Calculated properties

crystal; symmetry; system; method; remark; result
Rh; Fm-3m; free-standing 1.21 nm thick (110) film, 9 atomic layers, with 9.8 O atoms/nm² adsorbed in an ordered layer on the top face; r²SCAN; magnetic here, unlike the bulk, perhaps spuriously; "O height above the topmost atom of the film 1.34 Å; d_min(O_ads–Rh) 1.90 Å"
NbAs; I41md; free-standing 1.18 nm thick (001) film, 8 atomic layers, unlike faces with the top one Nb-terminated, with 8.3 O atoms/nm² adsorbed in an ordered layer on the top face; r²SCAN; -; "O height above the topmost atom of the film 1.01 Å; d_min(O_ads–Nb) 2.01 Å"
NiAl; Pm-3m; free-standing 0.61 nm thick (110) film, 3 atomic layers, with 8.6 O atoms/nm² adsorbed in an ordered layer on the top face; r²SCAN; -; "O height above the topmost atom of the film 0.79 Å; d_min(O_ads–Al) 1.77 Å; d_min(O_ads–Ni) 1.95 Å"
AlRu; Pm3̄m; unsupported 2.95-nm-thick nanosheet with (110) faces, made, slab of 14 atomic layers, ordered O adlayer (7.9 atoms/nm²) on the top surface; r²SCAN; magnetic here, unlike the bulk, perhaps spuriously; "O height above the topmost atom of the film 0.87 Å; d_min(O_ads–Al) 1.80 Å; d_min(O_ads–Ru) 2.15 Å"
Al₂Cu; I4/mcm; unsupported 0.57-nm-thick nanosheet with (110) faces, made, 5 atomic layers, Al termination on both faces, as-cut d12 = 1.35 Å to the subsurface Al layer, ordered O overlayer on the top face, coverage 4.9 atoms nm⁻²; r²SCAN; -; "O height above the topmost atom of the film 1.04 Å; d_min(O_ads–Al) 1.72 Å"
Ru; P6₃/mmc; unsupported 0.7-nm-thick nanosheet with (101̄0) faces, made, 6-atomic-layer film, two Ru-terminated surfaces, each with a first interlayer distance of 0.78 Å as cleaved, 8.7 O adatoms per nm² in an ordered array on the upper one; r²SCAN; magnetic here, unlike the bulk, perhaps spuriously; "O height above the topmost atom of the film 0.97 Å; d_min(O_ads–Ru) 1.99 Å"